Formula; Space group; System; Method; Result
IrCo3; Imm2, orthorhombic; biaxially strained by -1.6% in the (001) plane; HSE; calculated band-gap energy 0.0 eV
Lu2Pb2O7; Fd-3m, cubic; same cell size and shape as Lu2Ru2O7; HSE; "calculated lowest direct band-gap energy E_dir 2.975 eV; median ħω of optical transitions 9.938 eV"